Computed values

vacant O site with NH introduced, near the interface of amorphous La2O3 on amorphous SiO2, 1.8 Å into the amorphous La2O3 from interface 1 by HISS (remark: one site in one model; a metastable level in HSE06; the passivant doesn't stay bonded at the defect; its depth differs with its charge; the same calculation in HSE06 missed its lab check) => (-1/-2) charge transition level above the a-La2O3 VBM 4.28 eV